Computed values

1. MgAc₂O₄(100) surface (space group I4/mmm, No. 139), film thickness 7.9 Å: HISS EA 1.2 eV
2. K₂TlVSe₄(001) surface (space group I-42m, No. 121), film thickness 7.6 Å: HSE12 EA 3.4 eV
3. Ag₂HgGeSe₄(100) surface (space group I-42m, No. 121), film thickness 8.8 Å: r²SCAN EA 5.2 eV
4. barium magnesium fluoride (BaMgF₄) (space group Cmcm, No. 63), (010) slab, film thickness 7.2 Å: r²SCAN EA 1.1 eV
5. Ba₂Cu₂Cd₂S₅(100) surface (space group C2/m, No. 12), film thickness 6.6 Å: r2SCAN+SOC EA 2.0 eV
6. BaAuSbSe3 (space group P21/m), (010) surface, 4.1 Å film: r²SCAN EA 4.3 eV
7. Sr₂FeTaO₆(010) surface (space group P2₁/c, No. 14), film thickness 11.2 Å: r2SCAN+rVV10 (remark: not the ground state) EA 4.1 eV
8. SnGe₂Se₂Te(110) surface (space group Cmc2₁, No. 36), film thickness 11.4 Å: DFT-LDA EA 3.9 eV
9. Ti₂Sn₃S₄Se₆ (space group Cm, No. 8), 2D sheet, layer count 2: vdW-DF-cx EA 5.6 eV
10. Rb₂P₂MnS₆(010) surface (space group P2₁/c, No. 14), film thickness 18.3 Å: GGA-PBEsol EA 3.1 eV
11. Mo2S3Te, W substituting for Mo (next to 4 S and 2 Te) in a sheet, 1 in 12: r²SCAN (remark: doubtful) EA 4.7 eV
12. ScNb₂O₆(001) surface (space group P2₁/c, No. 14), film thickness 11.3 Å: HSE EA 3.8 eV
13. AsSe₂ (space group C2/m, No. 12), 2D sheet, layer count 3: mTASK EA 3.4 eV
14. Cs₂CuBrCl₆(100) surface (space group I4/mmm, No. 139), film thickness 15.0 Å: r²SCAN EA 6.1 eV
15. TlCuZrSe₃(110) surface (space group Cmcm, No. 63), film thickness 7.4 Å: HISS+SOC EA 3.6 eV
16. Cu₂SiS₃(110) surface (space group Cmc2₁, No. 36), film thickness 10.9 Å: GGA-PBEsol EA 4.3 eV